Calculated properties

[r2SCAN] baddeleyite-type hafnia, carbon at the oxygen position next to tin at the hafnium position, charge +2, on the O site with 3 Hf at 2.04 to 2.14 Å, atom: C with 3 O at 1.40 to 1.45 Å, 1 Sn at 2.09 Å and 1 Hf at 2.72 Å, part of the defect: ground-state q_Bader(C) = 1.20 e
[ωB97X-D3(BJ)] gas-phase reaction BI(CH3)2 + HI → BI2CH3 + CH4: bond length r(B–C) (reactant 1, reacting bond) = 1.56 angstrom, MBO(B–C) for the reacting bond in the first reactant = 1.22, Hirshfeld stockholder charge of the first reactant's boron atom = 0.16 e, length of the reacting H–I bond in the second reactant = 1.61 angstrom, Mayer's bond order for the reacting hydrogen-iodine bond in the second-listed reactant = 0.99
[DD-r2SCAN] 4H-SiC (space group P63mc), P on C's site next to a vacancy of C, on the hexagonal site of C and the hexagonal site of C, net spin 1 μB at charge 0 and 0 μB at charge -1 (remark: one charge is never the lowest (negative U)): mass-weighted lattice relaxation ΔQ between the 0 and -1 charge states = 2.76 amu^½ Å, maximum atomic displacement between charge states 0 and -1 = 0.46 angstrom
[LAK on r2SCAN geometries] amorphous In-Ga-O with In:Ga = 1:1, Ga atom (bonded to 4 O; 3.45 Å from the defect) at two interstitial H from a split H2 (charge 0; as one H on metal and a hydroxyl; the metals nearest to either H are In at 1.8 Å, Ga at 2.3 Å, In at 2.7 Å, In at 2.7 Å and In at 2.8 Å) (remark: such values missed their lab check; a learned potential made the glass): ⁷¹Ga quadrupolar coupling constant C_Q = 14.8 MHz
[harmonic transition-state theory on optB88-vdW//rev-vdW-DF2] dissociation step *SiI3OCH(CH3)2 → *CH3CH(CH3)O + *SiI3 on the (0001) facet of Ti5Si3 terminated by both Si and Ti (remark: the same calculation in rev-vdW-DF2 missed its lab check on barriers; the program warned about an electronic state; it probably has a faster way to split; further bonds break past the saddle): log₁₀(k_−1/s⁻¹), reverse step, per site with θ = 1 for each reacting adsorbate, T = 300 °C = -9.0, common logarithm of the reaction probability per molecule striking the surface from the gas at 300 °C = 0.0
[LAK on r2SCAN geometries] amorphous In-Ga-O with In:Ga = 1:2, O atom (bonded to 3 In and 1 Ga; 2.27 Å from the defect) at an O vacancy holding one H (charge -1; as H on metal; the missing O was bonded to 3 In and 1 Ga; nearest metals Ga at 1.8 Å, In at 2.2 Å, In at 2.4 Å, In at 2.7 Å and Ga at 2.8 Å) (remark: such values missed their lab check; a learned potential made the glass; metals trap two of the electrons, and in HSE06 such forms are almost never as stable as charge +1; includes a lasting rearrangement of the glass): ¹⁷O NMR quadrupolar coupling parameter C_Q = 2.57 MHz
[r2SCAN] O_i defect in amorphous In-Ga-Zn oxide, cation ratio In:Ga:Zn = 3:1:2, at a site where it rests at charge 0 as a peroxide ion, with O bonded to Zn at 1.99 Å, In at 2.29 Å, In at 2.36 Å, and O bonded to In at 2.15 Å, In at 2.48 Å (remark: a learned potential made the glass; not checked against measurements, and a related check on crystals missed; one site in one model): (0/−2) level relative to the valence band maximum = 0.50 eV
[HSE06 on r2SCAN geometries] amorphous Ga-Zn-O with Ga:Zn = 1:1, Ga atom (bonded to 6 O; to 5 O without the defect; 2.49 Å from the defect) at interstitial H (charge -1; as a hydroxyl; nearest metals Zn at 2.2 Å, Zn at 2.3 Å, Ga at 2.4 Å, Ga at 2.5 Å and Zn at 2.6 Å) (remark: such values missed their lab check; a learned potential made the glass; metals trap two of the electrons; includes a lasting rearrangement of the glass): ⁷¹Ga quadrupolar coupling constant C_Q = -18.3 MHz
[transition-state theory on RPBE//r2SCAN+rVV10] Cu(111) clean surface, reaction H2O → OH* + H* (dissociative adsorption), 0.88 nm² cell (remark: r2SCAN+rVV10 missed its lab check on barriers): log10 of the number of barrier crossings per second per free site from the gas at 1 Torr, 100 °C = -15.3, log10 of the number of barrier crossings per second per free site from the gas at 1 Torr, 200 °C = -11.4, log10 of the number of barrier crossings per second per free site from the gas at 1 Torr, 300 °C = -8.8, log10 of the number of barrier crossings per second per free site from the gas at 1 Torr, 400 °C = -7.0
[LDA] layered hexagonal GaN alloyed with Gd (33.3% of the cation sublattice), flat layers imposed, clamped to the wurtzite phase's (0001) plane at -1% biaxial strain, one quasi-random Ga32Gd16N48 cell (remark: not checked against measurements): cell length a = 3.339 angstrom, unit-cell edge c = 5.457 angstrom
[r2SCAN with half a core hole] amorphous In-Zn-O with In:Zn = 1:3, O atom (neighbours Zn at 1.95 Å (which has 4 O), Zn at 2.05 Å (5 O), In at 2.14 Å (4 O), In at 2.27 Å (6 O); 1.93 Å from the defect) at an O vacancy (charge +2; the missing O was bonded to 1 In and 3 Zn; nearest metals Zn at 2.3 Å, In at 2.3 Å, Zn at 2.6 Å, Zn at 2.7 Å and Zn at 2.7 Å), 1 eV broadening, energy scale calibrated to ZnO's measured peak (remark: such values missed their lab check; a learned potential made the glass): O K-edge onset energy (σ = 0.25 Mb) = 531.36 eV, normalized first moment of the O K-edge XAS spectrum over 528–548 eV = 538.51 eV, energy position of peak 1 of 3 in the O K-edge X-ray absorption near-edge structure = 534.6 eV, energy of the 2nd of 3 peaks in the O K-edge XANES = 541.1 eV, energy of the 3rd of 3 peaks in the O K-edge XAS spectrum = 544.5 eV
[r2SCAN+rVV10//rev-vdW-DF2] splitting of CHCHCHCHC* into co-products CHCHCHC* and CH* on the (111) face of platinum (remark: the same calculation in rev-vdW-DF2 missed its lab check): activation energy (Ea) relative to the adsorbed reactant state = 1.32 eV
[HSE06] β-Ga2O3 (space group C2/m), Fe on Ga's site next to Mg on Ga's site, charge 0, spin 2, on the Ga site with 6 O at a mean 2.00 Å and the Ga site with 6 O at a mean 2.00 Å, about C1 symmetry, nucleus: O with 1 Fe at 1.79 Å, 1 Ga at 1.88 Å and 1 Mg at 2.13 Å, 1.79 Å from the atom with the most spin: ¹⁷O isotropic hyperfine coupling constant = -7.83 MHz, anisotropic ¹⁷O hyperfine coupling constant b (A∥ = a + 2b) = 6.15 MHz, ¹⁷O quadrupolar coupling constant CQ = -6.80 MHz, nuclear quadrupole coupling asymmetry η = 0.44, spin-up minus spin-down electron count in the atom's Voronoi cell = 0.053 electrons, integrated s spin density inside the atomic PAW sphere = 0.003 electrons
[HSE06 ΔSCF on r2SCAN+rVV10 geometries] hydroxylated α-Al2O3(0001) (15.3 bridging OH/nm²), surface O atom (bonded to 2 Al, and to Al of the adsorbate; level with the adsorbate-free surface's top heavy atom) beside the adsorbed product of the step O-H* + AlBr3 → O-AlBr2* + HBr, coverage 0.73 per nm² (remark: its lab check passed, but had no case like this; the product may have lower forms): BE(O 1s) relative to E_vac of the surface prior to adsorption (single-line experimental calibration) = 534.02 eV, O 1s BE shift from the substrate signal = -0.13 eV
[DD-PBE0 on HSE06 geometries] rutile (titania), ruthenium at the titanium position, charge +1, spin 3/2, about D2h symmetry, nucleus: O with 3 Ti at 1.95 to 1.97 Å, 3.55 Å from the atom with the most spin, mean of 4 alike: ¹⁷O isotropic hyperfine coupling constant = -0.36 MHz, anisotropic ¹⁷O hyperfine coupling constant b (A∥ = a + 2b) = 0.27 MHz, ¹⁷O quadrupolar coupling constant CQ = 1.48 MHz, spin-up minus spin-down electron count in the atom's Voronoi cell = 0.006 electrons
[LAK on r2SCAN geometries] amorphous Ga-Zn-O with Ga:Zn = 1:2, O atom (bonded to 1 Ga and 2 Zn; 3.51 Å from the defect) at an O vacancy holding one H (charge -1; as H on metal; the missing O was bonded to 1 Ga and 2 Zn; nearest metals Zn at 1.4 Å, Ga at 1.6 Å, Zn at 2.3 Å, Zn at 3.2 Å and Zn at 3.3 Å) (remark: such values missed their lab check; a learned potential made the glass; metals trap two of the electrons, and in HSE06 such forms are almost never as stable as charge +1): ¹⁷O NMR quadrupolar coupling parameter C_Q = 3.17 MHz
[HSE06 on r2SCAN geometries] amorphous In-Ga-Zn oxide (In:Ga:Zn = 2:3:1), 102 O atoms, defect-free, quenched sample 4 (remark: such values missed their lab check; a learned potential made the glass): mean abs(C_Q) of O-17 over all sites = 4.54 MHz, average absolute nuclear quadrupole coupling constant (C_Q) of ¹⁷O for the 72 sites with 3-fold metal coordination = 5.18 MHz, average absolute nuclear quadrupole coupling constant (C_Q) of ¹⁷O for the 29 sites with 4-fold metal coordination = 2.94 MHz
[r2SCAN+rVV10 with HSE06 band edges] ordered GeSe0.25S0.75 (space group P-1, No. 2), boron at the sulfur position, an ordered alloy, on the 2i site with 3 Ge neighbours at a mean 2.43 Å, in the growth that favours it most, with chemical potentials relative to the elements of -0.38 eV for B and -0.6 eV for S (remark: a lower state may be missing; not checked against measurements): defect formation energy of the -3 charge state for EF at the valence band edge = 5.78 eV
[r2SCAN+rVV10] Si(001)-(2×1) surface terminated with hydrogen except at the reaction site, band of the Si-C stretch of CH3 bonded to Si (one mode per cell) at the reacting site after the step SiH3CH3(g) → SiH3* + CH3* (at the two atoms of one dimer (bare Si and bare Ge)), 2.4 nm² cell (remark: the product may have lower forms): ⟨d⟩ of the stretching bonds = 1.884 angstrom, Cartesian harmonic force constant k coupling the two atoms along their bond = 13.3 eV/Å²
[r2SCAN+rVV10] HfCp(NMe2)3 adsorbed on α-cristobalite SiO2(101) with 4.9 F per nm², coverage 0.61 per nm², intact (remark: not checked against measurements): electronic adsorption energy ΔE_ads, exothermic negative = -0.65 eV
[r2SCAN+rVV10] Ti at the coincidence interface between Ru(0001) and bilayer graphene, one solute atom per 0.82 nm², matched at 13:16 surface cells, rotated by 13.9°, graphene strained by -1% and -1% (remark: not checked against measurements; an idealized interface, with no sites tried inside the graphene): segregation energy at the most stable site, relative to a substitutional site in bulk Ru (negative = favorable segregation) = -0.96 eV
[r2SCAN+rVV10//rev-vdW-DF2] overall reaction Ni(PF3)4 (g) + SiH4 (g) → NiSi (s) + 4PF3 (g) + 2H2 (g) (remark: this method missed its lab check, putting depositions too far uphill): ΔG at 200 °C with each gas at 1 bar = -1.58 eV, ΔG at 300 °C with each gas at 1 bar = -2.15 eV, ΔG at 400 °C with each gas at 1 bar = -2.72 eV
[LDA] polar orthorhombic (space group No. 29) ZrO2 with Sr on 3.12% of cation sites, compensating V_O on 1.56% and uncompensated V_O on 3.12% of O sites, stress-free, one quasi-random Zr31SrO61 cell (remark: not checked against measurements): cell length a = 5.219 angstrom, b-axis lattice parameter = 5.018 angstrom, unit-cell edge c = 5.040 angstrom
[HSE06 on r2SCAN geometries] amorphous InGaZnO_x (In/Ga/Zn molar ratio 1/1/2), Zn atom (bonded to 4 O; 3.40 Å from the defect) at an O vacancy with one H 3.4 Å away (charge -1; as H on metal; the missing O was bonded to 1 Ga and 3 Zn; the metals nearest to the vacant site are Zn at 1.5 Å, Ga at 1.6 Å, Zn at 2.8 Å, Zn at 3.3 Å and Zn at 3.4 Å) (remark: such values missed their lab check; a learned potential made the glass; metals trap two of the electrons, and in HSE06 such forms are almost never as stable as charge +1): C_Q (e²qQ/h) of ⁶⁷Zn = 34.7 MHz
[HSE06] near-interface Si vacancy, SiO2 on relaxed (001) Si0.5Ge0.5, 4.9 Å into the Si0.5Ge0.5 from interface 2, at a site bonded to 2 Ge + 2 Si (remark: one site in one model; one charge is only metastable; not converged with the cell's size; this method missed its lab check; includes rebonding): defect transition level above the valence band of Si0.5Ge0.5 for charge +1 → 0, without lattice relaxation after the transition = 0.19 eV, relaxation energy after the vertical transition from charge +1 to 0 = 0.45 eV, 1D configuration coordinate offset ΔQ, charge states +1/0 = 8.8 amu^½ Å
[r2SCAN on HSE06 geometries] hexagonal La2O3 (space group P-3m1), Hf on La's site next to Hf on La's site, charge +1, spin 1/2, about C1 symmetry, nucleus: La with 7 O at 2.38 to 2.73 Å, 3.99 Å from the atom with the most spin (remark: this charge is never the stable one; the isotropic part lacks core polarization): ¹³⁹La Fermi contact hyperfine coupling = 21.4 MHz, ¹³⁹La dipolar hyperfine term A_dip (A∥ = A_iso + 2A_dip) = -0.47 MHz
[r2SCAN] amorphous InGaZnO_x (In/Ga/Zn molar ratio 2/1/3), In atom (bonded to 6 O at 2.13 to 2.25 Å), defect-free, quenched sample 3 (remark: such values missed their lab check, which had only other elements; a learned potential made the glass): ¹¹⁵In nuclear quadrupole coupling constant (C_Q) = 153 MHz, asymmetry parameter of the nuclear quadrupole interaction = 0.82
[r2SCAN on r2SCAN+rVV10 geometries] Ge(111), with one H on each top Ge atom, Cl atom (in ClMoO2; bonded to Mo) of the adsorbed product of the step Ge-H* + MoO2Cl2 → Ge-MoO2Cl* + HCl, coverage 0.80 per nm² (remark: the product may have lower forms; less sure, as electrons probably drifted into a level that the hole pulls down): final-state Bader charge of Cl, including the core-hole charge = 0.10 e, screening electrons gained by the adsorbate with the core hole (Bader count, which overstates charge transfer) = 0.42
[LAK ΔSCF on r2SCAN geometries] amorphous In-Zn oxide (In:Zn = 1:2), O atom (neighbours Zn at 1.93 Å (which has 4 O), Zn at 1.96 Å (4 O), In at 2.16 Å (6 O), Zn at 2.28 Å (5 O); 3.98 Å from the defect) at an O vacancy (charge 0; the missing O was bonded to 1 In and 3 Zn; nearest metals Zn at 1.5 Å, Zn at 1.7 Å, Zn at 1.8 Å, In at 2.8 Å and In at 2.9 Å) (remark: not checked against measurements; a learned potential made the glass): O 1s chemical shift in binding energy, referenced to the average of all O sites in the defect-free film = -0.19 eV
[G0W0@ωB97X-D3(BJ)//ωB97X-D3(BJ)] gaseous ZrH(NHMe)3, name: hydridotris(methylamido)zirconium (remark: not checked against measurements): ionisation energy of occupied level 7, counted from the highest, degenerate levels grouped = 14.8 eV, ionisation energy of occupied level 8, counted from the highest, degenerate levels grouped = 16.0 eV, ionisation energy of occupied level 9, counted from the highest, degenerate levels grouped = 21.3 eV, ionisation energy of occupied level 10, counted from the highest, degenerate levels grouped = 26.4 eV, ionisation energy of occupied level 11, counted from the highest, degenerate levels grouped = 36.0 eV
[ωB97M-V//ωB97X-D3(BJ)] reactant complex of the gas-phase oxidative addition CuCp + CH3OH → CuH(CH3O)Cp, singlet (remark: not checked against measurements): H(298 K) − ΣH(free reactants, 298 K) = -82.7 kJ/mol
[r2SCAN+rVV10] amorphous-phase GeSe, reaction Ge-Se + H2 → Ge-H + H-Se of one molecule with one Ge-Se bond, at one 2.4 Å bond picked as typical, with the attacked Ge bonded to 2 Se and 2 Ge, and the leaving Se to 2 Ge at an angle of 96° to the bond (remark: this method missed its lab check on reaction energies; a learned potential made the glass): ΔGr (T = 25 °C, pi = 1 bar for every gas) = 1.49 eV, ΔGr (T = 400 °C, pi = 1 bar for every gas) = 1.94 eV, ΔGr (T = 900 °C, pi = 1 bar for every gas) = 2.53 eV